Within PBEsol, Ga5P4As [R3m, no. 160] (+1.6% uniaxial strain along [1-100]) is found to have an a-axis length of 3.919 angstrom, a lattice constant c of 47.35 angstrom, a crystallographic density Dx of 4.376 g/cc, a nearest-neighbor distance averaged over all atoms of 2.363 angstrom, a minimum first-shell coordination distance d_min of Ga of 2.352 angstrom and a maximum distance from Ga to its first-shell neighbors of 2.444 angstrom.

Fe6Co5Pt [Pmmm, no. 47] was studied in SevenNet-l3i5 (machine-learned potential) (remark: doubtful: it relaxed to a cell whose proportions differ from the given one's by over 8%), where its minimum optical phonon frequency ω_min at the Γ point (imaginary modes negative) equals 55.12 cm⁻¹.

Within PBE+U, Li3AuMn2O4 [Fddd, no. 70] is found to have a cell volume per atom of 12.3 Å3/atom.

Within PET-OMat-S (machine-learned potential), BaPbSn2O6 [Amm2, no. 38] (+0.8% biaxial strain in the (001) plane) is found to have a strain energy of 1.515 meV per atom and a mean in-plane stress σ∥ (positive = tensile) of 2.056 GPa.